First-principles data

Compound, Symmetry, Theory, Formation energy of a surface S vacancy [eV]
tetragonal Ag2WS4, I-42m, r2SCAN+rVV10, 2.37
trigonal Sr2Bi2S5, P-3m1, r2SCAN+rVV10, 1.98